First-principles data

r²SCAN+U gives NaAgCrCl6 in C2 a spacing between the uppermost valence band and the next one of like spin of 0.04 eV.